Computed values

[DFT (r2SCAN)] ilmenite-type NiTiO3 (remark: not the ground state): largest spin moment on one atom = 1.627 μB [experimental value: ordered moment 2.25 μB (ilmenite, for Ni)]
[DFT (PBEsol)] KZn2BO3Br2 [R32, rhombohedral], neutral vacancy on the B sublattice, 36-atom host supercell: net spin moment of the cell = 3 μB, largest spin moment on one atom = 0.706 μB
[DFT (r2SCAN)] Rb4PtAs2 [R-3m], (11-20) surface, 8.7 Å film: density of states within about 0.2 eV of the Fermi level = 0.997 states/eV per atom
[DFT (PBEsol)] ZrCuSiP [P4/nmm, tetragonal], (100) surface plane, 5.3 Å thin film: density of states within about 0.2 eV of the Fermi level = 0.738 states/eV per atom
[hybrid DFT (HSE06)] K2HgGeI6 [R3, rhombohedral], substitutional Cl on the I site (next to 1 Ge), 1 of 24 replaced: substitution energy = -0.7 eV
[SevenNet-l3i5 (machine-learned potential)] TaCr2S6 [P-31m, trigonal] (remark: doubtful: it includes the strain energy of another functional's geometry): energy of mixing from TaS2 and CrS2 in the P-3m1 structure = -65.74 meV/atom
[PET-OMat-S (machine-learned potential)] AuNi3Sn3 [Cm], (010) surface, 6.0 Å film: surface energy = 1.1 J/m2
[hybrid DFT (HSE06)] Ta5Ru [P4/mmm, tetragonal], (110) surface plane, 11.3 Å thin film (remark: doubtful: it includes the strain energy of another functional's geometry): surface energy = 2.8 J/m2
[DFT (r2SCAN)] ordered Sn0.25Ge0.75Se2 [C2, monoclinic]: electron effective mass = 0.36 m_e
[hybrid DFT (HSE06)] MgZrAl [P-62m, hexagonal], substitutional Zn on the Al site (next to 2 Al, 3 Mg and 6 Zr), 1 of 9 replaced: density of states within about 0.4 eV of the Fermi level = 0.441 states/eV per atom
[GW (G0W0 from r²SCAN)] Ba2CN2BrCl [P1, triclinic]: calculated band gap = 5.7 eV
[hybrid DFT (HSE06)] In2Al6AsPSb6 [Cm]: volume = 29 Å³/atom
[DFT (PBEsol)] Mo4AlGeC2 [P-6m2, hexagonal], substitutional Sb on the Ge site, 1 of 4 replaced: substitution energy = 0.9 eV
[DFT (PBEsol)] TaNb2VC2 [P3m1, trigonal], (11-20) surface plane, 7.7 Å thin film: surface energy = 3.4 J/m2
[hybrid DFT (HSE06)] ordered Sn0.5Ge3.5C [I-4m2, tetragonal], neutral Ge-on-C antisite, 50-atom supercell, elemental reference states (remark: doubtful: it includes the strain energy of another functional's geometry): formation energy = -3.1 eV
[PBEsol+SOC] Y2O3, (001) film, about 13 Å thick: ionization potential = 4.1 eV
[BEEF-vdW] RhCo2Al3 [P4/mmm]: density of states within about 0.2 eV of the Fermi level = 0.392 states/eV per atom, spin polarisation near the Fermi level = 27.48 %, largest spin moment on one atom = 0.169 μB
[hybrid DFT (HSE06)] MgAgCl3 [R-3, rhombohedral], (11-20) surface plane, 13.0 Å thin film: surface energy = 0.2 J/m2
[r²SCAN+rVV10] ScNi2Al2 [P4/nmm, tetragonal], (100) surface plane, 5.7 Å thin film: surface energy = 2.0 J/m2
[optB88-vdW] SnSi13 [I-4m2, tetragonal], neutral Si interstitial, 28-site supercell, μ_Sn at the Sn-rich limit (remark: doubtful: it includes the strain energy of another functional's geometry): formation energy = 3.6 eV
[DFT (PBEsol)] IrInO4 [P21/c, monoclinic], (001) surface plane, 5.2 Å thin film: surface energy = 1.4 J/m2
[SCAN+rVV10] litharge (PbO), substitutional Nb on the Pb site, 1 of 16 replaced (remark: doubtful: it includes the strain energy of another functional's geometry): substitution energy = -1.0 eV
[hybrid DFT (HSE06)] In2HfSiO7 [Cm, monoclinic], (010) surface plane, 8.8 Å thin film: surface energy = 1.0 J/m2
[GW (G0W0 from r²SCAN)] VMoF6 [R-3, rhombohedral], neutral vacancy on the Mo sublattice, 32-atom host supercell: calculated widest gap near the Fermi level = 2.175 eV, calculated gap between filled and empty levels = 2.175 eV
[DFT (r2SCAN)] ordered Cd0.6Zn0.4S0.6Se0.4 [Imm2, orthorhombic], (100) surface plane, 8.1 Å thin film: ionization potential = 6.0 eV
[DFT (PBEsol)] HfZr2SnO8 [P-42m, tetragonal]: shear modulus (Hill average) = 55.18 GPa, Young's modulus (Hill average) = 153.2 GPa, energy of mixing from Zr3SnO8 and Hf3SnO8 in the P-43m structure = -0.200 meV/atom, Poisson's ratio (Hill average) = 0.388, longitudinal speed of sound in a polycrystal = 6.285 km/s, transverse speed of sound in a polycrystal = 2.690 km/s
[hybrid DFT (HSE06)] 21R-SiC, substitutional Na on the Si site (site 6 of 7), 3.57% Na-doped: calculated gap between filled and empty levels = 1.118 eV, net spin moment of the cell = 1 μB, largest spin moment on one atom = 0.253 μB
[DFT (r2SCAN)] UReB4 [Cmmm, orthorhombic], (010) surface plane, 9.3 Å thin film: mean distance to the nearest neighbour = 1.992 Å, distance between the film's outermost nuclei = 8.101 Å, shortest distance between two atoms = 1.730 Å
[DFT (PBEsol)] ordered Cs2K0.5Li0.5FeF6 [R-3m, rhombohedral], substitutional Mn on the Fe site, 1 of 4 replaced: calculated widest gap near the Fermi level = 1.289 eV
[DFT (r2SCAN)] SbVO4 [P21/c, monoclinic], (001) surface plane, 5.2 Å thin film (remark: not the ground state): ionization potential = 6.6 eV
[hybrid DFT (HSE06)] VTa2NbC4 [R-3m, rhombohedral], (11-20) surface plane, 4.6 Å thin film: density of states within about 0.2 eV of the Fermi level = 0.420 states/eV per atom
[DFT (PBEsol)] MgHfNi4 [F-43m, cubic], neutral H interstitial, 24-atom supercell, elemental reference states: formation energy = 0.2 eV